Calculated properties

Calculations on Cr dissolved in Ru with r2SCAN meta-GGA yield a slope of the stacking-fault energy of -9.797 mJ/m² per at.%, a stacking-fault energy of the pure metal of 702.062 mJ/m² and a volume added per dissolved atom of -0.998 Å³.

Calculations on the AgMg(110)–TiAl-terminated antiperovskite-type Ti3AlC(001) interface with r²SCAN+rVV10 yield a work of separation of 2.06 J/m², a work of adhesion (at most twice the metal's surface energy) of 2.06 J/m², a contact angle of 27 degrees and a spacing of 2.39 Å.

Calculations on a HoAuSn(110)/aluminum fluoride (10-14) stack with r²SCAN+rVV10 with HSE06 band edges (remark: 4f levels left out) yield a valence offset (film less substrate) of 7.60 eV and a conduction offset (film less substrate) of -3.11 eV.

Calculations on Co_W substitutional defect at the interface between WSi2(110) and Si(001) (incorporated dose: 1.12x10^14 at/cm2) with r2SCAN meta-GGA (remark: another sort of site lies lower; an idealized interface; this method failed its lab check) yield a segregation energy (from the interior of WSi2) of -1.41 eV and a shift of the electron barrier (doped less clean) of 0.02 eV.

Calculations on P63/mmc Ru(10-11) on Pm-3m Ca3BiN(110) with r²SCAN+rVV10 (remark: this method failed a lab check: work of separation) yield a work of separation of 1.52 J/m².

With r²SCAN+rVV10, we obtain for the tantalum(110)–orthorhombic perovskite-type sodium tantalate (001) interface (remark: this method failed a lab check: a work of adhesion's change between two substrates) a work of separation of 2.08 J/m², a work of adhesion (at most twice the metal's surface energy) of 2.08 J/m² and a contact angle of 106 degrees.

Calculations on a tellurium dioxide (101)/SiC2N4(100) stack with r²SCAN+rVV10 with HSE06 band edges yield a valence offset (film less substrate) of -0.26 eV and a conduction offset (film less substrate) of -1.69 eV.

Calculations on Al0.75Ga0.25As0.375Sb0.625/InxAl1−xAs (x = 0.6875), strained to InP (001) with HSE06+SOC yield an electron barrier from the first layer into the second of -0.730 eV, a hole barrier from the first layer into the second of 0.324 eV, a theoretical first layer's gap of 1.409 eV and a theoretical second layer's gap of 1.003 eV.

With r²SCAN+rVV10 with HSE06 band edges, we obtain for Fm-3m VN(100) on Pmmm KAuO2(010) (remark: this method failed a lab check: a barrier's change between two metals on one substrate) an electron barrier of 1.81 eV and a hole barrier of 1.09 eV.

Calculations on substitutional Be on Ge or Si sites at the Si/Si0.75Ge0.25(001) heterointerface (incorporated dose: 0.83x10^14 at/cm2) with r2SCAN meta-GGA (remark: the alloy is an ordered stand-in) yield a segregation energy (from the interior of Si0.75Ge0.25) of 0.03 eV and a segregation energy (from the interior of Si) of -0.26 eV.

With r²SCAN+rVV10, we obtain for hexagonal lanthanum(0001) deposited on Ba2ZnO3(001) a shortest distance across of 2.40 Å and an interface dipole of 2.47 eV.

Calculations on holmium arsenide (100) deposited on Cu2CdSiSe4(010) with r²SCAN+rVV10 yield a shortest distance across of 2.28 Å and an interface dipole of -0.29 eV.

Calculations on gold(111) deposited on Sr2Sn(100) with r²SCAN+rVV10 yield a shortest distance across of 2.58 Å and an interface dipole of 2.93 eV.

With r2SCAN meta-GGA, we obtain for Cd3Co/amorphous alumina (remark: a learned potential made the glass) a work function of the parted electrode of 3.869 eV and a unrelaxed work of separation of 0.647 J/m².

With r²SCAN with HSE06 band edges, we obtain for molybdenum disilicide/diamond(100) (remark: this method failed its lab check) an electron barrier of 4.60 eV and a hole barrier of 0.70 eV.

Calculations on P-3m1 La2O3(0001) on Pm-3m TlBr(110) with r²SCAN+rVV10 yield a work of separation of 0.51 J/m², a shortest distance across of 2.53 Å and an interface dipole of -0.27 eV.

Calculations on titanium trialuminide (101) deposited on V2GaC(0001) with r²SCAN+rVV10 yield a work of separation of 4.15 J/m², a shortest distance across of 2.48 Å and a contact potential of -0.43 eV.

Calculations on MgS1−xSex (x = 0.75)/GaAs1−xSbx (x = 0.8125), strained to InP (110) with HSE06+SOC (remark: this method failed a lab check: barrier for electrons) yield an electron barrier from the first layer into the second of -0.204 eV.

With r²SCAN with hybrid band edges, we obtain for a film of amorphous Hf0.9Be0.1O1.9 on gallium nitride (remark: a learned potential made the glass; this method failed a lab check: barrier for electrons) an electron barrier of 1.851 eV.

With HSE06+SOC, we obtain for Si0.0625Ge0.84375Sn0.09375/In0.0625Al0.625Ga0.3125As, strained to Ge (110) (remark: this method failed a lab check: barrier for electrons) an electron barrier from the first layer into the second of 0.316 eV.

Calculations on TaNi2Ga/boron arsenide (001) with r2SCAN meta-GGA yield an interface energy of 0.89 J/m².

With HSE06+SOC, we obtain for InAs0.3125P0.6875/InP on InAs0.3125P0.6875(001) an electron barrier from the first layer into the second of 0.148 eV, a hole barrier from the first layer into the second of 0.118 eV, a theoretical first layer's gap of 1.007 eV and a theoretical second layer's gap of 1.273 eV.

Calculations on Y3Si5/silicon(100), with interfacial Er with r²SCAN with HSE06 band edges (remark: this method failed its lab check; 4f levels left out) yield an electron barrier of 0.29 eV and a hole barrier of 0.82 eV.

Calculations on PdCu3 on AlN(10-10) with r²SCAN with HSE06 band edges (remark: this method failed its lab check) yield an electron barrier of 3.26 eV and a hole barrier of 2.34 eV.

With r²SCAN+rVV10, we obtain for scandium tantalate (010) deposited on Na2PtO2(011) a work of separation of 1.21 J/m², a shortest distance across of 2.12 Å and an interface dipole of 2.56 eV.

Calculations on F-43m InAs(110) on Fd-3m Ca2Ta2O7(110) with r²SCAN+rVV10 yield a work of separation of 0.36 J/m², a shortest distance across of 2.19 Å and an interface dipole of 1.30 eV.

Calculations on a film of amorphous Si0.8Ga0.2O1.9 on single-layer tungsten disulfide with r²SCAN with hybrid band edges (remark: a learned potential made the glass; this method failed its lab check) yield an electron barrier of 1.771 eV and a hole barrier of 4.358 eV.

With r²SCAN with HSE06 band edges, we obtain for CoSi on Si(110), with segregated Ag (remark: this method failed its lab check) an electron barrier of 0.64 eV and a hole barrier of 0.48 eV.

With HSE06+SOC, we obtain for In0.25Al0.6875Ga0.0625As/indium phosphide, strained to InP (001) an electron barrier from the first layer into the second of -0.480 eV, a hole barrier from the first layer into the second of 0.165 eV, a theoretical first layer's gap of 1.699 eV and a theoretical second layer's gap of 1.384 eV.

Calculations on a magnesium fluoride (100)/sodium bifluoride (11-20) stack with r²SCAN+rVV10 with HSE06 band edges yield a valence offset (film less substrate) of 0.12 eV and a conduction offset (film less substrate) of 0.34 eV.

With r²SCAN with HSE06 band edges, we obtain for NiGa/zinc sulfide (110) (remark: this method failed a lab check: a barrier's change between two contacts on one III–V crystal; this method failed a lab check: a barrier's change between two nitrides or other such compounds on Si or Ge) an electron barrier of 1.40 eV and a hole barrier of 1.96 eV.

With r²SCAN+rVV10 with HSE06 band edges, we obtain for a hafnium disulfide (0001)/lead selenide (100) stack a valence offset (film less substrate) of -1.69 eV.